We ran ωB97X-D3(BJ) on gaseous SiCl2⁺ (doublet, cation of: silicon dichloride) and found that its Si-Cl distance (center to ligand) is 1.959 Å and its Cl-Si-Cl angle is 122 degrees. We ran ωB97X-V on the transition state of the gas-phase ligand exchange RuCl4 + SiH3N(CH3)2 → Ru(N(CH3)2)Cl3 + SiH3Cl (via the spin-singlet route) and found that its Si-Cl distance (forming bond) is 2.31 Å and its Si-Cl Mayer bond order (forming bond) is 0.67. When gaseous SiCl2(NMe3) is calculated with PBE0-D3(BJ), the Si-Cl distance (centre to ligand) is 2.145 Å, the Si-N distance (centre to ligand) is 2.070 Å, the intrinsic atomic orbital charge on the central Si is 0.46 e and the Bader charge on the central Si is 1.51 e. We ran ωB97X-D3(BJ) on the saddle point for the gas-phase SiCl<sub>4</sub> + CH<sub>3</sub>CH(CH<sub>3</sub>)OH → SiCl<sub>3</sub>OCH(CH<sub>3</sub>)<sub>2</sub> + HCl protonolysis reaction (via the spin-singlet route) and found that its Si-Cl distance (breaking bond) is 2.60 Å, its Si-Cl Mayer bond order (breaking bond) is 0.51, its H-O distance (breaking bond) is 1.08 Å, its H-O Mayer bond order (breaking bond) is 0.59, its Si-O distance (forming bond) is 1.74 Å and its Si-O Mayer bond order (forming bond) is 0.89. When the transition state of the gas-phase reaction HfCp2Cl2 + Si(OH)3(Si(OH)3) → Hf(Si(OH)3)Cp2Cl + SiCl(OH)3 (singlet path; second reactant: a molecular model of an oxygen vacancy, which is an Si-Si bond; surface modeled: silica) is calculated with ωB97X-D3(BJ) (remark: another of the model's groups binds in the highest saddle, which may lie too low), the Si-Cl distance (forming bond) is 2.09 Å and the Si-Cl Mayer bond order (forming bond) is 1.01. We ran ωB97X-D3(BJ) on gaseous SiCl2(CO)⁺ (doublet, cation of: carbonyldichlorosilicon) and found that its Si-Cl distance (center to ligand) is 1.983 Å, its Si-C distance is 2.039 Å, its C-Si-Cl angle is 101 degrees and its Cl-Si-Cl angle is 119 degrees. When the gas-phase transition state leading from SiCl<sub>3</sub>(CH<sub>2</sub>CH<sub>2</sub>CH<sub>3</sub>) + Si(OH)(OSiH<sub>3</sub>)<sub>3</sub> to SiCl<sub>2</sub>(OH)(CH<sub>2</sub>CH<sub>2</sub>CH<sub>3</sub>) + SiCl(OSiH<sub>3</sub>)<sub>3</sub> (singlet path; second reactant: a molecular model of a lone silanol; surface modeled: silica) is calculated with ωB97X-D3(BJ), the Si-Cl distance (breaking bond) is 2.78 Å, the Si-Cl Mayer bond order (breaking bond) is 0.24, the Si-O distance (breaking bond) is 1.82 Å, the Si-O Mayer bond order (breaking bond) is 0.69, the Si-O distance (forming bond) is 1.73 Å and the Si-O Mayer bond order (forming bond) is 0.90. We ran ωB97X-D3(BJ) on the gas-phase transition state leading from SiCl(CH<sub>3</sub>)<sub>3</sub> + Si(OSiH<sub>3</sub>)<sub>3</sub> to Si(CH<sub>3</sub>)<sub>3</sub> + SiCl(OSiH<sub>3</sub>)<sub>3</sub> (doublet path; second reactant: a molecular model of an E′ centre, which is a threefold Si with an unpaired electron; surface modeled: silica) and found that its Si-Cl distance (breaking bond) is 2.58 Å, its Si-Cl Mayer bond order (breaking bond) is 0.40, its Si-Cl distance (forming bond) is 2.46 Å and its Si-Cl Mayer bond order (forming bond) is 0.50. We ran ωB97X-D3(BJ) on the gas-phase reaction SiCl(CH3)3 + Si(OH)2(OSiH3)2 → Si(CH3)3(OSi(OH)(OSiH3)2) + HCl (second reactant: a molecular model of a geminal silanol; surface modeled: silica) and found that its Si-Cl distance (reacting bond in the first reactant) is 2.08 Å, its Si-Cl Mayer bond order (reacting bond in the first reactant) is 1.09, its Hirshfeld charge on the Si in the first reactant is 0.39 e, its H-O distance (reacting bond in the second reactant) is 0.96 Å and its H-O Mayer bond order (reacting bond in the second reactant) is 0.93. When the first transition state in the aqueous cleavage of the Si-Cl bond of SiCl3-Cl by water (helped by HF) (3 further explicit waters, etchant at 1 mol/L, associative path; at this point: Si-F forms and H transfer) is calculated with B3LYP-D4/C-PCM, the Si-Cl distance (bond to the leaving group) is 2.050 Å, the magnitude of the imaginary frequency is 154 cm-1, the Si-F distance (forming bond) is 2.467 Å and the angle between the forming bond and the bond to the leaving group is 79 degrees. When gaseous SiCl2(OMe)⁻ (singlet, anion of: dichloro(methoxo)silicon) is calculated with ωB97X-D3(BJ), the Si-Cl distance (center to ligand) is 2.243 Å, the Si-O distance is 1.685 Å, the Cl-Si-Cl angle is 95 degrees and the Cl-Si-O angle is 98 degrees. When the second intermediate in the aqueous cleavage of the Si-Cl bond of SiCl3-Cl by water (3 further explicit waters, in pure water, associative path; at this point: adduct) is calculated with B3LYP-D4/C-PCM, the Si-Cl distance (bond to the leaving group) is 2.477 Å, the Si-O distance (new bond) is 1.654 Å and the angle between the new bond and the bond to the leaving group is 84 degrees. We ran ωB97X-D3(BJ) on the transition state of the gas-phase ligand exchange SiH2Cl2 + BH3 → SiH3Cl + BH2Cl (singlet path) and found that its Si-Cl distance (breaking bond) is 2.31 Å, its Si-Cl Mayer bond order (breaking bond) is 0.64, its B-H distance (breaking bond) is 1.26 Å, its B-H Mayer bond order (breaking bond) is 0.61, its Si-H distance (forming bond) is 1.80 Å and its Si-H Mayer bond order (forming bond) is 0.34. We ran B3LYP-D4/C-PCM on the second intermediate in the aqueous cleavage of the Si-Cl bond of SiCl2(OH)-Cl by acid hydrolysis with H3O⁺ (3 further explicit waters, etchant at 1 mol/L, associative path; at this point: adduct) and found that its Si-Cl distance (bond to the leaving group) is 2.197 Å. When the transition structure for formation of WHCl<sub>5</sub> and SiHCl<sub>3</sub> via gas-phase ligand exchange of WCl<sub>6</sub> with SiH<sub>2</sub>Cl<sub>2</sub> (via the spin-singlet route) is calculated with ωB97X-D3(BJ), the Si-Cl distance (forming bond) is 2.63 Å and the Si-Cl Mayer bond order (forming bond) is 0.33. We ran ωB97X-D3(BJ) on the reactant complex of the gas-phase reaction HfCpCl3 + cyclo[NHSiH2NHSiH2] → Hf(NHSiH2NHSiH2Cl)CpCl2 (singlet; second reactant: a molecular model of a silazane ring of two Si; surface modeled: silicon nitride) and found that its Si-Cl distance (bond that the reaction forms) is 3.35 Å and its Si-Cl Mayer bond order (bond that the reaction forms) is 0.04.